DFT results

amorphous In-Ga mixed oxide with a molar In-to-Ga ratio of 2:1, O atom (bonded to 1 In and 2 Ga; 2.95 Å from the defect) at an O vacancy holding two H (charge +2; as one H on metal and a hydroxyl; the missing O was bonded to 1 In and 2 Ga; nearest metals Ga at 1.8 Å, Ga at 2.0 Å, In at 2.6 Å, In at 3.3 Å and In at 3.3 Å) / r²SCAN (remark: not checked against measurements; a learned potential made the glass; includes a lasting rearrangement of the glass; without the cell's charged background, about 0.2 eV higher per unit of positive charge; with the core hole its sign may differ) / initial-state O 1s core-level binding energy shift relative to the O average in the defect-free film: -0.26 eV / O 1s BE shift (initial state only, same atom, defective minus pristine): 0.09 eV
bare iridium (111) substrate, band of the skeletal bend at CH bonded to two C and Ru (the higher in wavenumber of 2 such; one mode per cell) at the reacting site after the step Ru(EtCp)2 → C14H17Ru* + H* (Ru(EtCp)2 dissociates at a C-H bond of an ethyl's CH3), 1.0 nm² surface cell / GGA-PBEsol (remark: such values missed their lab check in r2SCAN+rVV10; the product may have lower forms) / harmonic wavenumber: 887 cm^-1